DFT results

evGW0 from r2SCAN run on chalcopyrite NaPN2 (I-42d) finished: least direct gap by evGW0 = 7.50 eV
evGW0 from r2SCAN run on KLi2NbS4 (I-42m) finished: least direct gap by evGW0 = 4.07 eV
evGW0 from PBE run on pretulite (ScPO4) finished: least direct gap by evGW0 = 8.88 eV
evGW0 from r2SCAN run on Al2VO4(PO4) (C2) finished: least direct gap by evGW0 = 8.19 eV